Calculated properties

1. hexagonal indium(II) telluride (P-6m2, No. 187), neutral Cu_i, 32-atom cell, Te-rich: SevenNet-0+D3(BJ) (machine-learned potential) formation energy E_f 0.75 eV